{"formula": "amorphous HfO2 with 6.7 OH per nm², then modified (added HF: 1.7 per nm²)", "case": "recoil ejection of HfF(OH) from the surface, COM kick to HfF(OH) along the outward normal, E_recoil = 10.69 eV, 4 Hf-O bonds to slab, group's Hf at depth 2.06 Å from topmost atom, A_cell = 1.19 nm², T = 0 K, one run", "xc": "r²SCAN molecular dynamics", "remark": "may be off, as the trajectory didn't conserve energy well; a learned potential made the glass", "ΔPE at 17.8 fs [eV]": 1.64, "ΔPE at 37.3 fs [eV]": 4.02, "ΔPE at 64.3 fs [eV]": 5.79, "ΔPE at 106.3 fs [eV]": 7.60, "ΔPE at 155.8 fs [eV]": 8.18, "ΔPE at 210.41 fs [eV]": 6.98}
{"formula": "monolayer of MoS₂ with S replaced by Cl at 1.4 per nm²", "case": "recoil ejection of MoCl from the surface, E_kick = 15.32 eV away from the surface along its normal, on MoCl as a whole incl. bridging ligands, single run, 5 Mo-S and 2 Cl-Mo anchoring bonds, Mo 1.77 Å below the topmost atom, 1.40 nm² cell, 0 K", "xc": "r²SCAN molecular dynamics", "ΔPE at 119.5 fs [eV]": 9.75, "ΔPE at 145.48 fs [eV]": 11.04, "ΔPE at 170.59 fs [eV]": 10.71, "ΔPE at 203.83 fs [eV]": 10.72, "ΔPE at 242.3 fs [eV]": 11.63, "ΔPE at 289.01 fs [eV]": 11.45}
{"formula": "(100)-oriented Si slab with a 2×1 reconstruction and every dimer atom singly terminated by Cl", "case": "one impact of a neutral 25 eV Kr atom, normal incidence, aimed 0.1 Å from the highest Si atom, on a line passing 0.75 Å from an Cl 1.9 Å above the top and 0.10 Å from an Si at the top, slab at 0 K, depths below the host's highest atom, negative above it", "xc": "r²SCAN molecular dynamics", "remark": "one trajectory, not a mean", "ΔPE at 1.3 fs [eV]": -0.02, "ΔPE at 9.8 fs [eV]": 0.06, "ΔPE at 18.5 fs [eV]": 0.86, "ΔPE at 27.4 fs [eV]": 4.81, "ΔPE at 33.6 fs [eV]": 7.79, "ΔPE at 40.3 fs [eV]": 6.46}
{"formula": "pristine Cu(111) after an uptake of 1.5 O atoms nm⁻²", "case": "recoil ejection of CuO from the surface, outward-normal kick to the whole CuO group incl. shared ligands, 9 Cu-Cu and 2 O-Cu bonds to the surface, Cu 1.09 Å below the highest atom, 0.66 nm² cell, 0 K, single trajectory at 7.744 eV recoil", "xc": "r²SCAN molecular dynamics", "ΔPE at 129.76 fs [eV]": 5.67, "ΔPE at 176.45 fs [eV]": 6.58}
{"formula": "bare TiN(111), ending in Ti", "case": "recoil ejection of N from the surface, one trajectory with 9.892 eV imparted along the outward normal to N lying 1.14 Å below the uppermost atom and held to the surface by 6 N-Ti bonds, 0.93 nm² surface cell at 0 K", "xc": "r²SCAN molecular dynamics", "ΔPE at 38.97 fs [eV]": 7.21, "ΔPE at 47.83 fs [eV]": 8.00, "ΔPE at 61.23 fs [eV]": 8.69, "ΔPE at 77.44 fs [eV]": 9.07}
{"formula": "bare W(110)", "case": "one impact of a neutral 50 eV Ar atom, incident at 30° from the normal, on a line that passes 1.73 Å from W at the top and 0.96 Å from W at the top, slab at 0 K, depths below the host's highest atom, negative above it", "xc": "r²SCAN molecular dynamics", "remark": "one trajectory, not a mean", "ΔPE at 135.5 fs [eV]": 18.17, "ΔPE at 555.5 fs [eV]": 6.74}
{"formula": "amorphous SiO₂ with 2.1 OSiMe3/nm² and 2.1 OH/nm²", "case": "recoil ejection of OH from the surface, 8.33 eV of recoil energy imparted along the outward normal to the entire OH moiety, attached via 1 O–Si bond with its O lying 4.09 Å beneath the topmost atom, 1.45 nm² simulation cell, 0 K, single run", "xc": "r²SCAN molecular dynamics", "remark": "may be off, as the trajectory didn't conserve energy well; a learned potential made the glass", "ΔPE at 200.13 fs [eV]": 7.19, "ΔPE at 288.63 fs [eV]": 7.15, "ΔPE at 366.63 fs [eV]": 6.85, "ΔPE at 428.13 fs [eV]": 6.94, "ΔPE at 486.63 fs [eV]": 6.84, "ΔPE at 557.13 fs [eV]": 6.87}
{"formula": "hydroxylated MgO(111), with 13.1 bridging OH per nm²", "case": "recoil ejection of Mg from the surface, one trajectory with 22.13 eV imparted along the outward normal to Mg lying 2.02 Å below the uppermost atom and held to the surface by 6 Mg-O bonds, 0.91 nm² surface cell at 0 K", "xc": "r²SCAN molecular dynamics", "ΔPE at 33.73 fs [eV]": 11.28, "ΔPE at 40.17 fs [eV]": 12.27, "ΔPE at 48.38 fs [eV]": 13.67, "ΔPE at 55.83 fs [eV]": 14.88, "ΔPE at 66.33 fs [eV]": 16.44, "ΔPE at 75.33 fs [eV]": 17.23}
{"formula": "clean Ru(101̄0)", "case": "recoil ejection of Ru from the surface, single trajectory, 8.388 eV recoil of the topmost Ru atom along the outward surface normal, 8 Ru–Ru bonds to the substrate, cell area 0.92 nm², T = 0 K", "xc": "r²SCAN molecular dynamics", "ΔPE at 14.47 fs [eV]": 1.04, "ΔPE at 26.91 fs [eV]": 2.22, "ΔPE at 43.72 fs [eV]": 3.68, "ΔPE at 63.71 fs [eV]": 5.07, "ΔPE at 84.07 fs [eV]": 6.14, "ΔPE at 114.57 fs [eV]": 7.02}
{"formula": "rearranged form of bare β-Si3N4(0001)", "case": "one impact of a neutral 75 eV Ar atom, incident along the normal, aimed at a point 0.1 Å from the highest Si atom, on a line that passes 0.10 Å from Si 0.6 Å below the top and 1.66 Å from N at the top, slab at 0 K, depths below the host's highest atom, negative above it", "xc": "r²SCAN molecular dynamics", "remark": "one trajectory, not a mean", "ΔPE at 34.6 fs [eV]": 32.79, "ΔPE at 61 fs [eV]": 43.00, "ΔPE at 84.7 fs [eV]": 39.59, "ΔPE at 108.2 fs [eV]": 31.36, "ΔPE at 130.5 fs [eV]": 28.68, "ΔPE at 171.8 fs [eV]": 22.52}
{"formula": "initially bare Mo(110), then modified (added S: 1.2 per nm²)", "case": "recoil ejection of Mo from the surface, kick along the outward normal to the Mo atom, which has 10 Mo-Mo and 1 Mo-S bonds to the surface and lies 1.66 Å below the highest atom, 0.84 nm² cell at 0 K, one trajectory after a recoil of 7.748 eV", "xc": "r²SCAN molecular dynamics", "ΔPE at 14.56 fs [eV]": 0.92, "ΔPE at 27.2 fs [eV]": 2.09, "ΔPE at 44.22 fs [eV]": 3.17, "ΔPE at 63.65 fs [eV]": 4.17, "ΔPE at 82.48 fs [eV]": 5.10, "ΔPE at 112.13 fs [eV]": 6.22}
{"formula": "rearranged amorphous Al₂O₃ with F", "case": "one impact of a neutral 15 eV Ar atom, normal-incidence trajectory aimed 0.1 Å off the highest atom (F), 0.07 Å from F at height 1.3 Å above the top and 0.98 Å from top-level Al, slab at 0 K, depths from the highest host atom, positive downward", "xc": "r²SCAN molecular dynamics", "remark": "the total energy wasn't well conserved; one trajectory, not a mean; a learned potential made the glass", "ΔPE at 1.3 fs [eV]": -0.02, "ΔPE at 8.9 fs [eV]": 0.13, "ΔPE at 16.7 fs [eV]": 1.87, "ΔPE at 24 fs [eV]": 6.17, "ΔPE at 28 fs [eV]": 6.03, "ΔPE at 63.1 fs [eV]": 5.44}
{"formula": "one-layer-thick 2D WSe₂", "case": "one impact of a neutral 15 eV Ar atom, impinging along the normal 0.1 Å from the top atom (Se), path 0.10 Å from Se at the top and 1.81 Å from W sunk 1.7 Å below the top, 0 K substrate, depth positive below the host's top atom, negative above", "xc": "r²SCAN molecular dynamics", "remark": "one trajectory, not a mean", "ΔPE at 1.3 fs [eV]": -0.01, "ΔPE at 8.9 fs [eV]": 0.07, "ΔPE at 16.6 fs [eV]": 0.89, "ΔPE at 25 fs [eV]": 5.47, "ΔPE at 31.4 fs [eV]": 10.45, "ΔPE at 49.9 fs [eV]": 7.40}
{"formula": "pristine Si₀.₅Ge₀.₅(100) in the p(2×2) asymmetric-dimer configuration", "case": "one impact of a neutral 50 eV Ar atom, incident at 55° from the normal, on a line that passes 0.66 Å from Si 3.0 Å below the top and 1.91 Å from Si 1.8 Å below the top, slab at 0 K, depths below the host's highest atom, negative above it", "xc": "r²SCAN molecular dynamics", "remark": "one trajectory, not a mean", "ΔPE at 26.1 fs [eV]": 2.24, "ΔPE at 30.3 fs [eV]": 2.16, "ΔPE at 48.3 fs [eV]": 17.23, "ΔPE at 66.1 fs [eV]": 9.94, "ΔPE at 116.9 fs [eV]": 19.86, "ΔPE at 176.5 fs [eV]": 24.06}
{"formula": "a-InGaZnO₄, initially bare, after adding HCl at 7.7 nm⁻²", "case": "recoil ejection of GaCl from the surface, kick along the outward normal to the group GaCl as a whole with ligands that it shared with its neighbours, which has 3 Ga-O, 1 Ga-Cl and 1 Cl-Zn bonds to the surface and whose Ga lies 4.11 Å below the highest atom, 1.16 nm² cell at 0 K, one trajectory after a recoil of 12.54 eV", "xc": "r²SCAN molecular dynamics", "remark": "may be off, as the trajectory didn't conserve energy well; a learned potential made the glass", "ΔPE at 111.8 fs [eV]": 5.22, "ΔPE at 137.9 fs [eV]": 6.04, "ΔPE at 172.87 fs [eV]": 6.79, "ΔPE at 219.51 fs [eV]": 7.97, "ΔPE at 272.73 fs [eV]": 8.05, "ΔPE at 328.76 fs [eV]": 8.07}
{"formula": "amorphous Si2N2O with 1.7 NH2, 3.4 OH and 3.4 NH per nm²", "case": "recoil ejection of Si(NH2) from the surface, kick along the outward normal to the group Si(NH2) as a whole, which has 2 Si-O and 1 Si-N bonds to the surface and whose Si lies 2.33 Å below the highest atom, 1.18 nm² cell at 0 K, one trajectory after a recoil of 21.56 eV", "xc": "r²SCAN molecular dynamics", "remark": "a learned potential made the glass", "ΔPE at 5.59 fs [eV]": 2.94, "ΔPE at 11.47 fs [eV]": 7.78, "ΔPE at 19.14 fs [eV]": 11.64, "ΔPE at 29.23 fs [eV]": 13.87, "ΔPE at 39.73 fs [eV]": 15.04, "ΔPE at 51.73 fs [eV]": 15.05}
{"formula": "fluorinated bixbyite Y2O3(111), with 9.3 F per nm²", "case": "recoil ejection of O from the surface, kick along the outward normal to the O atom, which has 3 O-Y bonds to the surface and lies 0.35 Å below the highest atom, 1.94 nm² cell at 0 K, one trajectory after a recoil of 10.97 eV", "xc": "r²SCAN molecular dynamics", "ΔPE at 4.75 fs [eV]": 1.08, "ΔPE at 9.96 fs [eV]": 3.50, "ΔPE at 15.02 fs [eV]": 5.57, "ΔPE at 22.42 fs [eV]": 7.22, "ΔPE at 31.33 fs [eV]": 8.09, "ΔPE at 39.61 fs [eV]": 8.54}
{"formula": "rearranged form of fluorinated β-Ga2O3(010), with terminal F and bridging F", "case": "recoil ejection of O from the surface, one trajectory with 9.664 eV imparted along the outward normal to O lying 1.75 Å below the uppermost atom and held to the surface by 3 O-Ga bonds, 1.37 nm² surface cell at 0 K", "xc": "r²SCAN molecular dynamics", "ΔPE at 74.83 fs [eV]": 8.50, "ΔPE at 95.83 fs [eV]": 8.50}
{"formula": "monolayer of WS2", "case": "one impact of a neutral 5 eV Cl atom, incident along the normal, on a line that passes 0.49 Å from S at the top and 1.42 Å from W 1.6 Å below the top, slab at 0 K, depths below the host's highest atom, negative above it", "xc": "r²SCAN molecular dynamics", "remark": "one trajectory, not a mean", "ΔPE at 95.9 fs [eV]": 1.37, "ΔPE at 115 fs [eV]": 2.10, "ΔPE at 135.1 fs [eV]": 2.17, "ΔPE at 177 fs [eV]": 1.86, "ΔPE at 387.5 fs [eV]": 2.17}